Simulation summary

| crystal | space group | system | lab value | functional | result |
|---|---|---|---|---|---|
| Ba₂SeCl₂ | P3̄m1, no. 164 | - | - | r2SCAN+rVV10 | V/N 33.7 Å3/atom |
| Sr4SnS5 | I4 | - | - | HSE | calculated bandgap 2.58 eV |
| NHF₆ | I4̄m2, no. 119 | - | - | r2SCAN+rVV10 | calculated density 1.81 g cm⁻³; atomization energy per atom 2.28 eV/atom |
| Au₂Hf | I4/mmm, no. 139 | - | - | r²SCAN | formation energy -0.60 eV/atom |
| octalithium plumbate (Li₈PbO₆) | R3̄, no. 148 | - | - | HSE | magnetic moment per atom 0.00 μB/atom |
| LaGaH6 | R-3 | temperature: 300, bands: hse06, carriers: holes, doping: 19 | - | r2SCAN's bands fitted to HSE06's (with spin-orbit coupling) | electronic band gap used (HSE06 hybrid functional, spin-orbit effects included) 2.37 eV |
| CdPt₂Mg | P4/mmm, no. 123 | - | - | GGA-PBEsol | phonon-limited electrical resistivity at 300 K in the lowest-resistivity direction 2.99 uOhm cm; ρ_max/ρ_min over crystal directions 1.35; Ziman resistivity ρe-ph at T = 77 K 0.73 uOhm cm; temperature coefficient of the phonon-limited resistivity at 300 K 0.35 % per K; electron mean free time in the Drude model at 300 K 27.5 fs; unscreened plasma energy ħω_p calculated with the PBEsol functional 7.01 eV |
| RhAsO | P2₁3, no. 198 | element: As | - | GGA-PBE | principal EFG component Vzz at As 23.28 10²¹ V/m²; ηQ(As) 0.00; nuclear quadrupole coupling constant (NQCC) of ⁷⁵As 175.05 MHz; As-75 NQR line position 87.52 MHz |
| sodium azide (NaN₃) | Immm, no. 71 | - | - | HSE | magnetic moment per atom 0.00 μB/atom |
| MoMgF₆ | R3̄, no. 148 | - | - | derived from harmonic phonons (r2SCAN+U, with PBE+U's Born charges) | harmonic volumetric heat capacity at 298 K (r2SCAN+U) 2.58 MJ/(m³·K) |
| BiHg2F5 | Pmc21 | - | - | r²SCAN | static k value 15.1 |
| ThRhP | P63/mmc | - | - | GGA-PBEsol | calculated density 10.59 g cm⁻³; Fermi-level density of states 0.48 per eV per atom |
| chalcopyrite zinc germanium phosphide | - | - | - | HSE | magnetic moment per atom 0.00 μB/atom |
| PbSr₃Se | Pm3̄m, no. 221 | - | - | r2SCAN+rVV10 | formation energy -1.12 eV/atom |
| V3Re6Be2Al | Immm | - | - | r²SCAN | calculated density 13.83 g cm⁻³; atomization energy per atom 6.00 eV/atom; Fermi-level density of states 0.648 per eV per atom |
| Hg2Sb4O5Br4 | P21/c | - | - | r²SCAN | calculated Kane energy at the minimum direct band gap 0.02 eV |
| ScY₃O₆ | Ia3̄, no. 206 | - | - | r²SCAN | formation energy -3.84 eV/atom |
| NO₂H₃F₄ | C2/m, no. 12 | - | - | BSE on r2SCAN | linear dichroism at the N 1s absorption edge 23.346 Mb; E_CBM − E_peak for the first N K-edge XANES peak (BSE) 9.5 eV |
| RbPtTe | P63/mmc | - | - | r²SCAN | V/N 31.9 Å3/atom |
| rock-salt zinc telluride | - | - | - | r2SCAN+rVV10 | magnetic moment per atom 0.00 μB/atom |
| Nb3B4 | Immm | - | resistivity 33.5 μΩ cm (300 K) | r²SCAN | electron-phonon resistivity at 300 K 9.9 uOhm cm |
| Hf2O | P-3m1 | - | - | linear response in PBEsol | electron-phonon coupling strength 0.33 |
| TlRbI₃Br | I4mm, no. 107 | - | - | r²SCAN | electronic dielectric constant 4.61; lowest zone-center optical phonon frequency 17 1/cm; highest Γ-point phonon frequency including LO–TO splitting 168 1/cm |
| NaRbO | P4/nmm, no. 129 | - | - | r²SCAN | formation energy -1.21 eV/atom |
| tantalum oxytriiodide (TaOI₃) | C2/m, no. 12 | - | - | derived from perturbation theory for the dielectric response (r2SCAN) | largest principal refractive index 2.50; maximum principal-axis Born charge Z* for Ta 9.56 e |
| Al₂HgS₄ | I4̄, no. 82 | - | - | r²SCAN | smallest direct gap of the r2SCAN band structure underlying the model 2.77 eV |
| Au₅Rb₇O₂ | Immm, no. 71 | - | - | r²SCAN | smallest direct gap of the r2SCAN band structure underlying the model 0.90 eV |
| MoSe2 | P-6m2 | - | - | r2SCAN+D4 | V/N 23.0 Å3/atom |
| InTi₂N | R3̄m, no. 166 | - | - | GGA-PBEsol | logarithmically averaged phonon energy ħω_log 24.8 meV; clean-limit London penetration depth 76 nm; ξ_clean 66 nm; superconducting gap variation over the Fermi surface 128 %; twice the first moment of the Eliashberg function α²F(ω) 613 meV² |
| CaNb2O6 | C2/m | - | CaNb2O6 (fersmite, Pbcn): refractive index 2.1 (single crystal, middle principal value) | PBE, of the electrons alone | refractive index 2.045; optical anisotropy Δn 0.213 |
| SbB₃O₆ | C2, no. 5 | - | - | a calculation of effective masses (r2SCAN on HSE06's structure, without spin-orbit coupling) | direction-averaged hole mass 2.81 mₑ; DOS effective mass of electrons mde 1.01 mₑ; electron effective mass in the lightest direction 0.66 mₑ; heaviest principal electron mass 1.49 mₑ; energy of the next band above the CBM at the same k-point, relative to the CBM 1.82 eV; density of states effective mass of holes mdh 5.05 mₑ |
| KNaSe3 | Cmc21 | - | - | r2SCAN+rVV10 | formation energy -0.86 eV/atom |